Calculated properties

SnHfSi2O8 in P2/m, Pm order with 67% unlike pairs by DFT (LDA) (remark: doubtful: it includes the strain energy of another functional's geometry) → relative energy taking the Pm atomic ordering with 22% unlike-species pairs as zero 1.147 meV/atom
monoclinic Ge4S2SeTe in Pm, no. 6, Pm order with 44% unlike pairs by rev-vdW-DF2 → relative energy taking the Pm atomic ordering with 22% unlike-species pairs as zero 5.091 meV/atom